DFT results

## cadmium germanium diphosphide chalcopyrite(110) slab, 8.1-Å-thick slab
HSE06@PBE results
electron affinity (EA): 4.2 eV
experimental value: CdGeP2 (chalcopyrite, I-42d): electron affinity 3.98 eV

## monoclinic hafnium dioxide(010) slab, 10.4-Å-thick slab
AM05 results
electron affinity (EA): 1.2 eV
experimental value: HfO2 (phase not stated): electron affinity 2.5 eV

## Fe2SbAsS2 in Pc, (010) surface, 17.4 Å film
DFT-PBE results
remark: doubtful
electron affinity (EA): 4.5 eV

## K₂TiF₆ (potassium hexafluorotitanate(IV)) in P3̄m1, no. 164, (101̄0) surface, 9.9-Å-thick slab
DFT (r2SCAN) results
electron affinity (EA): 2.4 eV